Q: What does r2SCAN on HSE06 geometries give for a N-for-O substitution in anatase TiO2 (space group I4_1/amd, no. 141) (charge +2, spin 1/2, about Cs symmetry, nucleus: O with 3 Ti at 1.90 to 1.98 Å, 2.69 Å from the atom with the most spin, mean of 2 alike) (remark: this charge is never the stable one; in a test radical the isotropic part was over 25% off the all-electron value)?
A: The a_iso(¹⁷O) is -5.72 MHz and the electron–nuclear dipolar coupling constant T for ¹⁷O (A∥ = A_iso + 2T) is -3.08 MHz.

Q: What does hybrid DFT (HSE06) give for a H interstitial defect in α-quartz SiO2 (space group P3_221, no. 154) (charge 0, spin 1/2, about C2 symmetry, nucleus: O with 2 Si at 1.61 Å, 2.36 Å from the atom with the most spin, mean of 2 alike) (remark: this charge is never the stable one)?
A: The p contribution to the site's PAW-sphere spin magnetisation is 0.018 electrons.

Task: estimate the hybrid DFT (HSE06) result for a pair made of a H interstitial defect and a Fe interstitial defect in Si-I (net spin 2 μB at charge +1 and 3 μB at charge 0, in a metastable form at charge 0) (remark: such values missed their lab check).
Answer: Franck–Condon shift dFC in charge state +1, from the geometry of charge state 0 0.51 eV

Q: What does DFT (r2SCAN) give for a pair made of a H interstitial defect and a P-for-Si substitution in 4H-SiC (4H polytype, charge 0, Cs symmetry, local vibrational mode: the highest of 5)?
A: The deuterium isotopic shift Δν in the harmonic approximation (D substituted for the defect H) is -434.9 cm⁻¹ and the ratio of harmonic wavenumbers before and after replacing the H atom in the defect with deuterium is 1.377.

Q: What does optB88-vdW//rev-vdW-DF2 give for the surface reaction SiClI* → SiI* + Cl* on the Ni-terminated δ-Ni2Si(100) surface (axes b < a < c) (remark: the same calculation in rev-vdW-DF2 missed its lab check; an adsorbate has partly split)?
A: The forward activation barrier from the adsorbed reactant is 0.70 eV.

Q: What does transition-state theory on r2SCAN+rVV10 give for the reaction Hf(OtBu)4 → Hf(OtBu)3* + OtBu* (Hf(OtBu)4 = tetrakis(tert-butoxo)hafnium) at a full inhibitor layer of trimethoxy(propyl)silane (bound by Si(nPr)(OMe)3 → SiC6H15O3* + ½ H2; 1.9 per nm²), less one molecule per cell, on bare Ru(0001) (1.57 nm² cell, gas at 10 Pa) (remark: not checked against measurements; the product can fall back, so it assumes a further step that takes 1 s; with estimated vibrations)?
A: The log10 of the site-normalised net rate (s⁻¹) at 150 °C, parallel reactions not considered is -13.8, the log10 of the site-normalised net rate (s⁻¹) at 250 °C, parallel reactions not considered is -14.3 and the log10 of the site-normalised net rate (s⁻¹) at 350 °C, parallel reactions not considered is -14.8.

Q: What does DFT-PBEsol give for Ge diffusion along the Σ5 (310)[001] symmetric tilt grain boundary in fcc Au (remark: the same calculation in r2SCAN missed its lab check)?
A: The activation energy for migration of the Ge–vacancy pair on Au sites along [001] is 0.53 eV and the activation energy for migration of the Ge–vacancy pair on Au sites along [1-30] is 0.53 eV.

Q: What does ωB97M-V//ωB97X-D3(BJ) give for the reactant complex of the gas-phase protolysis ZrCl4 + HCOOH → Zr(HCOO)Cl3 + HCl (singlet) (remark: not checked against measurements)?
A: The H(298 K) − ΣH(free reactants, 298 K) is -74.2 kJ mol⁻¹.

Task: estimate the DFT (r2SCAN) result for a C interstitial defect in β-Ga2O3 (space group C2/m, no. 12) (net spin 1 μB at charge +1 and 0 μB at charge 0, in a metastable form at charge +1) (remark: one charge is never the lowest (negative U); the host also self-traps holes; such barriers missed their lab check, and real ones can be far lower).
Answer: Marcus barrier for valence-band hole capture by the 0 charge state 0.19 eV

Task: estimate the transition-state theory on HSE06-D3(BJ)//r2SCAN+rVV10 result for the reaction AsH2C(CH3)3(g) → AsHC(CH3)3* + H* (dissociative adsorption; AsHC(CH3)3 goes to the In atom and H to the P atom) at two top atoms that surface each other across a trough (bare In and bare P) on clean (110)-oriented InP surface (1.47 nm² cell) (remark: r2SCAN+rVV10 missed its lab check on barriers).
Answer: common logarithm of the rate coefficient in s⁻¹ for reaction from the adsorbed state at T = 400 °C 9.9, common logarithm of the rate coefficient in s⁻¹ for reaction from the adsorbed state at T = 550 °C 10.5 and common logarithm of the rate coefficient in s⁻¹ for reaction from the adsorbed state at T = 700 °C 10.8

Task: estimate the DFT (r2SCAN) result for Zr migration by the interstitial mechanism in zinc-blende SiGe (space group F-43m) (an ordered alloy, path: the lowest for long-range travel, charge +1) (remark: a change of spin could lower the barrier; not checked against measurements).
Answer: lowest eigenvalue of the saddle-point elastic dipole tensor relative to the orientation-averaged ground state (positive for lattice expansion) -2.1 eV, middle principal value of the elastic dipole difference between the transition state and the orientational average of the ground state, positive for expansion 7.3 eV and maximum eigenvalue of the elastic dipole difference P_saddle − ⟨Pgs⟩, with ⟨ ⟩ the average over orientations (positive = expansive) 10.9 eV

Task: estimate the r2SCAN-D4//ωB97X-D3(BJ) result for the gas-phase dissociative ionization e⁻ + toluene → Ph⁺ + CH3 + 2 e⁻.
Answer: thermodynamic threshold (T = 0 K) 12.25 eV

Q: What does harmonic transition-state theory on r2SCAN+rVV10//rev-vdW-DF2 give for the reaction NiCp2* → Ni(cyclo[CCHCHCHCH])(Cp)* + H* on Ni/Si-terminated NiSi(111) precovered with 2.6 Si per nm² (1.54 nm² cell) (remark: the same calculation in rev-vdW-DF2 missed its lab check on clean surfaces' barriers; may be too fast, as any rise to the separated fragments isn't counted)?
A: The log10 kf(200 °C) in s⁻¹ is 3.5, the log10 kf(300 °C) in s⁻¹ is 5.4, the log10 kf(400 °C) in s⁻¹ is 6.7 and the log10 of the probability of reaction per surface impingement from the gas at 300 °C is -1.0.

Task: estimate the r2SCAN + T-matrix and Boltzmann transport result for a Si-for-In substitution in cubic InAs (space group F-43m, no. 216) (charge +1, no free-carrier scattering, 1e20 defects/cm³) (remark: this method missed its lab check on dopants that give free carriers; the defect's scattering is probably a little low; the host's gap nearly or wholly closes in this functional).
Answer: κL at 200 K 24.9 W/(m·K), κL at 400 K 12.9 W/(m·K) and κL at 600 K 8.35 W/(m·K)

Task: estimate the r2SCAN+rVV10 result for an inhibitor layer of isopropanol (bound by iPrOH → C3H7O* + H*, opening a bond of the surface) on amorphous Si3N4 with 4.3 NH2 and 4.3 NH per nm² (1.16 nm² cell, 0.9 molecules per nm²) (remark: one patch of a glass that a learned potential made; sensitive to the site; the slab has a lower form; this layer may not form).
Answer: HOMO level of the slab relative to vacuum -4.34 eV and energy of the slab's lowest empty electronic level with the vacuum level at zero -0.68 eV

Task: estimate the RPBE result for Sc on Co's site in hcp Co (space group P63/mmc) (remark: this method missed its lab check).
Answer: ΔEf at a hydrostatic volume change ΔV/V0 = -1.5% 150 meV, ΔEf at a hydrostatic volume change ΔV/V0 = +1.5% -148 meV, formation energy shift under -2% in-plane biaxial strain on (001) 243 meV, formation energy shift under +2% in-plane biaxial strain on (001) -248 meV, formation energy relative to the unstrained crystal at -1% strain under [100] uniaxial stress 33 meV and formation energy relative to the unstrained crystal at +1% strain under [100] uniaxial stress -36 meV

Q: What does DFT (r2SCAN) give for β-Ga2O3 (C2/m) with 4.17% Hf occupancy of the Ga sublattice (N_Hf = 1.6×10²¹ cm⁻³) (periodic array of neutral dopants, site beside 6 O, at the undoped r2SCAN lattice, site symmetry m, no spin-orbit coupling) (remark: the same calculation in HSE06 missed its lab check)?
A: The Burstein–Moss shift of the undoped host at the same electron concentration in the rigid-band approximation is 1.370 eV, the optical effective mass for the same electron doping modeled by a rigid Fermi-level shift in the undoped host is 0.485 m_e and the unscreened Drude plasma frequency of the pure host with equivalent rigid-band electron doping is 2.12 eV.

Task: estimate the B3LYP-D4/C-PCM result for the first intermediate in the aqueous cleavage of the Si-Si bond of Si(GeH3)(SiH3)(OH)-SiH3 (a cluster model of SiGe) by HF2⁻ (3 further explicit waters, etchant at 1 mol/L, associative path; at this point: adduct).
Answer: Si-Si bond distance (bond to the leaving group) 2.350 Å, new-bond length d(Si–F) 1.819 Å and ∠(new bond, bond to LG) 92 degrees

Task: estimate the DFT (r2SCAN) result for a free-standing (001) slab, 0.61 nm thick, of TiAl (space group P4/mmm, no. 123) (indices of the four-atom cell, 3 atomic layers, both faces Al-terminated, 300 K, current along [1-10], by projection on atomic spheres).
Answer: fraction of the ballistic conductance carried by layer 1 from the top (Al) 10.8 % and fraction of the ballistic conductance carried by layer 2 from the top (Ti) 78.4 %

Task: estimate the rev-vdW-DF2//r2SCAN+rVV10 result for the reaction O-H* + HfCl4 → O-HfCl3* + HCl at a full inhibitor layer of ethanol (bound by EtOH + OH* → C2H5O* + H2O; 4.5 per nm²), less one molecule per cell, on hydroxylated monoclinic ZrO2(-111), with 4.5 bridging OH per nm² (1.33 nm² cell) (remark: not checked against measurements; from a constrained structure, not a true saddle; the true top may be higher).
Answer: apparent barrier (transition state vs. separated reactants) -1.74 eV, activation barrier from the adsorbed state 0.61 eV and transition-state energy difference between the inhibited and uninhibited surfaces (inhibited − uninhibited, each at its best site) 0.21 eV

Task: estimate the ωB97M(2)//PBE0-D3(BJ) result for the gas-phase reaction Ru(C6H6)(cod) → Ru(C6H6) + cod (cod: 1,5-cyclooctadiene) (remark: not checked against measurements).
Answer: bond dissociation enthalpy, ΔH_298 407.2 kJ mol⁻¹

Q: What does DFT (r2SCAN) give for a Zn atom (neighbours O at 1.96, 2.00 and 2.07 Å; nearest metal Zn at 2.71 Å; 1.64 Å from the defect) with the most spin in its sphere at an O vacancy (charge +1; the missing O was bonded to 1 In and 2 Zn; nearest metals Zn at 1.6 Å, Zn at 1.7 Å, Zn at 2.7 Å, In at 3.0 Å and In at 3.1 Å) in non-crystalline In–Ga–Zn oxide with [In]:[Ga]:[Zn] = 1:1:4 (remark: a learned potential made the glass; it may ionize in a larger cell; this form is never the stable one in HSE06)?
A: The s-orbital spin population in the atom's PAW sphere is 0.075 electrons, the p spin population ρp inside the atom's PAW sphere is 0.058 electrons and the d spin density integrated over the atom's PAW sphere is 0.001 electrons.

Q: What does binary-encounter-Bethe (BEB) theory on Hartree-Fock orbitals with an ωB97M-V threshold give for gaseous n-C5H12 (name: pentane)?
A: The maximum of the total ionization cross section σ_ion(E) for electron collisions is 13.7 Å².

Q: What does r2SCAN+rVV10 give for SiMeCl3 adsorbed on TiN(111), with a full layer of NH in the places of the next N (coverage 1.08 per nm², intact) (remark: an idealized termination)?
A: The surface deformation energy is 0.03 eV, the deformation energy of the adsorbate is 0.00 eV, the adsorbate-slab interaction energy, excluding deformation energies is -0.49 eV and the dispersion component of the adsorption energy from the nonlocal correlation functional is -0.34 eV.